Calculated properties

## Sc<sub>5</sub>RuIr<sub>4</sub> in P4/mmm, no. 123
r2SCAN results
electrons per atom (filled shells, Sc 3d): 1.9
band centre from the Fermi level (filled shells, Sc 3d): -2.56 eV
electrons per atom (filled shells, Ru 4d): 7.6
band centre from the Fermi level (filled shells, Ru 4d): -1.88 eV
electrons per atom (filled shells, Ir 5d): 8.1
band centre from the Fermi level (filled shells, Ir 5d): -2.84 eV

## Y<sub>2</sub>Rh<sub>3</sub>Ge in P6<sub>3</sub>/mmc, no. 194
r2SCAN results
electrons per atom (filled shells, Y 4d): 2.1
band centre from the Fermi level (filled shells, Y 4d): -2.37 eV
electrons per atom (filled shells, Rh 4d): 8.3
band centre from the Fermi level (filled shells, Rh 4d): -2.48 eV
electrons per atom (filled shells, Ge 4s): 1.3
band centre from the Fermi level (filled shells, Ge 4s): -9.46 eV

## MnCu<sub>4</sub>Al in Cmmm, no. 65
r2SCAN results
electrons per atom (filled shells, Mn 3d): 5.6
band centre from the Fermi level (filled shells, Mn 3d): -3.02 eV
electrons per atom (filled shells, Cu 3d): 9.7
band centre from the Fermi level (filled shells, Cu 3d): -3.39 eV
electrons per atom (filled shells, Al 3p): 2.9
band centre from the Fermi level (filled shells, Al 3p): -3.88 eV

## NiRh<sub>9</sub>Pt<sub>2</sub> in P4/mmm, no. 123
r2SCAN results
electrons per atom (filled shells, Ni 3d): 8.7
band centre from the Fermi level (filled shells, Ni 3d): -2.29 eV
electrons per atom (filled shells, Rh 4d): 8.2
band centre from the Fermi level (filled shells, Rh 4d): -3.00 eV
electrons per atom (filled shells, Pt 5d): 8.8
band centre from the Fermi level (filled shells, Pt 5d): -4.09 eV

## C10H12I4N2Pb in P21/c
r2SCAN+rVV10 results
electrons per atom (filled shells, N 2p): 3.9
band centre from the valence band top (filled shells, N 2p): -9.03 eV
electrons per atom (filled shells, H 1s): 0.6
band centre from the valence band top (filled shells, H 1s): -7.29 eV
electrons per atom (filled shells, Pb 6s): 2.0
band centre from the valence band top (filled shells, Pb 6s): -7.05 eV

## Zr<sub>2</sub>CuZn in P4/mmm, no. 123
r2SCAN results
electrons per atom (filled shells, Zr 4d): 3.4
band centre from the Fermi level (filled shells, Zr 4d): -1.74 eV
electrons per atom (filled shells, Cu 3d): 9.6
band centre from the Fermi level (filled shells, Cu 3d): -3.27 eV
electrons per atom (filled shells, Zn 3d): 9.9
band centre from the Fermi level (filled shells, Zn 3d): -7.24 eV

## La<sub>12</sub>Ni<sub>6</sub>O<sub>25</sub> in C222, no. 21
r2SCAN+U results
electrons per atom (filled shells, O 2p): 4.9
band centre from the Fermi level (filled shells, O 2p): -2.84 eV

## Y<sub>4</sub>Se<sub>3</sub>S in Pm-3m, no. 221
r2SCAN results
electrons per atom (filled shells, Y 4d): 2.2
electrons per atom (filled shells, Se 4p): 4.6
band centre from the Fermi level (filled shells, Se 4p): -5.40 eV
electrons per atom (filled shells, S 3p): 4.7
band centre from the Fermi level (filled shells, S 3p): -5.38 eV